Simulation summary

Calculations on the band of the O-H stretch of hydrogen-bonded OH bonded to two Al (one mode per cell) at the reacting site after the step O-H* + RuCp2 → O-Ru(C5H5)* + CpH on (0001)-oriented α-Al2O3 with a hydroxylated surface (15.3 bridging OH sites/nm²) (A_cell = 1.4 nm²) with r2SCAN+rVV10 (remark: such values missed their lab check in r2SCAN+rVV10; the product may have lower forms) yield an ω_harm of 3751 cm⁻¹ and a ν̃_harm with H replaced by ²H of 2729 cm⁻¹.

Calculations on the band of the umbrella of CH3 bonded to Ga (2 modes per cell) at the reacting site before the step O-GaMe2* + H2O → O-GaMe(OH)* + CH4 (earlier: GaMe3 binds at O-H and loses Me as CH4) on amorphous InGaZnO4 with 6.9 OH per nm² (1.2 nm² cell) with rev-vdW-DF2 (remark: such values missed their lab check in r2SCAN+rVV10; one small patch, and a learned potential made the glass) yield a harmonic vibrational frequency (intensity-weighted average) of 1184 cm⁻¹.

With r2SCAN+rVV10, we obtain for the band of the Si-O stretch of OH bonded to Si (mixed with the bend of OH bonded to Si; the higher in wavenumber of 2 such; one mode per cell) at the reacting site before the step O-H* + O-Ru(C5H5)* → (O)2Ru* + CpH (earlier: RuCp2 binds at O-H and loses Cp as CpH) on amorphous SiO2 surface carrying 4.1 × 10¹⁴ OH/cm² (A_cell = 1.5 nm²) (remark: such values missed their lab check in r2SCAN+rVV10; one small patch, and a learned potential made the glass) an ω_harm of 1056 cm⁻¹ and a ν̃_harm with H replaced by ²H of 1007 cm⁻¹.

Calculations on the band of the umbrella of CH3 bonded to Pt (the lower in wavenumber of 2 such; 2 modes per cell) at the reacting site after the step Pt(MeCp)Me3 → C9H15Pt* + H* (Pt(MeCp)Me3 dissociates at a C-H bond of the ring's methyl) on Ru(0001), with a quarter layer of O in hcp hollows (2×2) (1.0 nm² cell) with DFT-PBEsol (remark: such values missed their lab check in r2SCAN+rVV10; the product may have lower forms) yield a harmonic vibrational frequency (intensity-weighted average) of 1183 cm⁻¹.

With rev-vdW-DF2, we obtain for the band of the free N-H stretch of weakly hydrogen-bonded NH2 bonded to Si (one mode per cell) at the reacting site before the step N-HfCl2(NH2)* + NH3 → N-HfCl(NH2)2* + HCl (earlier: HfCl4 binds at N-H and loses Cl as HCl, then NH3 replaces the grafted group's Cl with NH2, releasing HCl) on β-Si3N4(0001) covered with NH2 (6.0 nm⁻²) and NH (6.0 nm⁻²) (A_cell = 1.5 nm²) (remark: such values missed their lab check in r2SCAN+rVV10) an ω_harm of 3443 cm⁻¹.

With rev-vdW-DF2, we obtain for the band of the skeletal bend at B bonded to two F and Ir (mixed with the Ir-B stretch of B bonded to two F and Ir; symmetric B-F stretch of F bonded to B; the higher in wavenumber of 2 such; one mode per cell) at the reacting site before the step F* + BF2* → BF3 (earlier: BF3 dissociates at its bond to F) on bare Ir(111) surface (A_cell = 1.0 nm²) (remark: such values missed their lab check in r2SCAN+rVV10) an ω_harm of 560 cm⁻¹.

With r2SCAN+rVV10, we obtain for a gain peak (mostly the rock of CH3 bonded to O) in the infrared difference spectrum (after less before, reacting groups only, field normal to the surface, 20 cm-1 line width) of the step Si-H* + SiPh(OMe)3 → Si-SiPh(OMe)2* + MeOH on Si(100)-(2×1), with one H on each dimer atom (1.2 nm² cell) (remark: the product may have lower forms) an ω_harm of 1198 cm⁻¹.

Calculations on P on Te's site next to a vacancy of Te in zinc-blende CdTe (space group F-43m) (charge +1, Cs symmetry, local vibrational mode: the 2nd highest of 4 found about its light atoms) with DFT (r2SCAN) yield a harmonic vibrational wavenumber of 313 cm⁻¹ and a vibrational wavenumber in the harmonic approximation using a cell with 64 sites and a single k point of 312 cm⁻¹.